Computed values

Task: estimate the r²SCAN result for Mg₂Y₆ON (space group No. 225).
Answer: interband imaginary permittivity ε″ at 0.5 eV 26, interband imaginary permittivity ε″ at 0.75 eV 27, interband imaginary permittivity ε″ at 1 eV 20, interband imaginary permittivity ε″ at 1.25 eV 21, interband imaginary permittivity ε″ at 1.5 eV 11 and interband imaginary permittivity ε″ at 2 eV 14

Q: What does r²SCAN+U give for PuCsHBr₆ (space group No. 1)?
A: The calculated E_g is 1.24 eV.

Task: estimate the r²SCAN result for GaAuHf₆ (space group No. 200).
Answer: real part of the relative permittivity at 633 nm -12 and absorptive part ε_2 of the complex permittivity for 633 nm light 30

Q: What does r²SCAN give for CoZrSc₃ (space group No. 12)?
A: The paramagnetic Curie temperature θ_p is 6.9 K.

Task: estimate the r²SCAN result for Fe2Pt2Cu3 (space group C2/m).
Answer: C11 286 GPa, C12 179 GPa, C13 132 GPa, C22 217 GPa, C23 159 GPa and C33 246 GPa

Task: estimate the r²SCAN result for AlNi₄La₂P₃ (space group No. 115).
Answer: 3p orbital population per Al atom (occupied states) 2.1, 3p orbital population per P atom (occupied states) 3.8 and phosphorus 3p band centre (filled states only, Fermi level at zero) -4.26 eV

Task: estimate the r²SCAN result for GeO₂ (space group No. 60).
Answer: nearest-neighbour Ge–O distance 1.86 angstrom

Task: estimate the r²SCAN+U+rVV10 result for KMnBr2F (space group P4/mmm).
Answer: magnetic moment 0.00 Bohr magnetons per atom

Task: estimate the r²SCAN result for IrGaYO₆ (space group No. 163).
Answer: mean atoms-in-molecules (AIM) charge on Y 2.34 e, mean atoms-in-molecules (AIM) charge on Ga 2.01 e, mean atoms-in-molecules (AIM) charge on Ir 2.31 e and mean atoms-in-molecules (AIM) charge on O -1.11 e

Task: estimate the r²SCAN result for Bi₂Sc₂Na₂O (space group No. 139).
Answer: interband imaginary permittivity ε″ at 0.5 eV 12, interband imaginary permittivity ε″ at 0.75 eV 10, interband imaginary permittivity ε″ at 1 eV 8.1, interband imaginary permittivity ε″ at 1.25 eV 6.7, interband imaginary permittivity ε″ at 1.5 eV 6.9 and interband imaginary permittivity ε″ at 2 eV 5.8

Q: What does r²SCAN give for MgCm₂IrO₆ (space group No. 14)?
A: The free-carrier plasma frequency is 0.36 eV, the root-mean-square Fermi velocity is 0.81 ×10⁵ m/s, the λ × ρ_0 is 345 ×10⁻¹⁶ Ω m², the ħω_p,min is 0.26 eV, the largest principal value of ω_p is 0.47 eV and the electrical resistivity times electron mean free path (ρ·λ) for transport along the best axis is 226 ×10⁻¹⁶ Ω m².

Task: estimate the r²SCAN result for Cu₄PdGe (space group No. 12).
Answer: optical absorption per unit volume of a small spherical particle in water between 400 and 700 nm 22 μm²/μm³ and optical absorption per unit volume of a small spherical particle in water between 700 and 1350 nm 3.5 μm²/μm³

Task: estimate the r²SCAN+rVV10 result for Cs2Ca2BiAs (space group P4mm).
Answer: nearest-neighbour Ca–As distance 2.99 angstrom, nearest-neighbour Ca–Bi distance 3.19 angstrom, nearest-neighbour Cs–Bi distance 3.80 angstrom and nearest-neighbour Cs–As distance 3.85 angstrom

Task: estimate the r²SCAN+U result for MoZr₂O₆ (space group No. 2).
Answer: valence-band hole effective mass at an angle of 25° to a 1.3 mₑ, hole effective mass at 23° from the normal to the ab plane 2.2 mₑ and effective hole mass at 11 degrees from the direction perpendicular to the a–c plane 7.0 mₑ

Q: What does r²SCAN+U give for CoZn₃Ca₈Si₈O₂₈ (space group No. 81)?
A: The 3d orbital population per Zn atom (occupied states) is 9.9, the VBM-referenced center of mass of the occupied Zn 3d partial DOS is -4.54 eV, the 3d orbital population per Co atom (occupied states) is 7.2, the VBM-referenced center of mass of the occupied Co 3d partial DOS is -2.25 eV, the 3p orbital population per Si atom (occupied states) is 0.9 and the VBM-referenced center of mass of the occupied Si 3p partial DOS is -5.05 eV.

Task: estimate the r²SCAN result for IrRhLa₂ (space group No. 11).
Answer: ρ × λ (worst axis) 42.9 ×10⁻¹⁶ Ω m²